r2SCAN ΔSCF on r2SCAN+rVV10 geometries predicts that a surface Si atom (bonded to 3 O, and to O of the adsorbate; 1.1 Å below the adsorbate-free surface's top heavy atom) beside reacted CF3COOH (split into C2F3O2 (on Si) and H (on O)) on dried a-SiO2 slab with a free OH coverage of 1.4 nm⁻² and strained Si exposed at the surface (θ = 0.69 nm⁻²) (remark: its lab check passed, but had no case like this; one small patch, and a learned potential made the glass; the surface is metastable, as it has a lower form; other products may be lower) has a BE(Si 2p3/2) relative to E_vac of the surface prior to adsorption (single-line experimental calibration) of 109.80 eV, a binding energy offset of the silicon 2p3/2 photoemission peak from the substrate's own peak of 0.99 eV, an initial-state contribution to the Si 2p3/2 core-level shift relative to the substrate peak of 0.94 eV and a Si 2p3/2 core-level shift from the substrate line (final-state part only) of 0.05 eV.